Computed values

Task: estimate the PBEsol on HSE06 geometries result for a silicon–silicon defect pair (SiZr–SiZr) in monoclinic ZrO₂ [P2₁/c] (charge -1, spin 1/2, about C1 symmetry, nucleus: Zr with 7 O at 2.07 to 2.26 Å, 3.37 Å from the atom with the most spin) (remark: hardly checked against measurements for such a metal; this charge is never the stable one; much of the isotropic part may be the PAW potential's error; the isotropic part is numerically unsure by about 3 MHz; the orbital term is left out, and may be large; the isotropic part lacks core polarization).
Answer: ⁹¹Zr Fermi contact term A_iso 15.4 MHz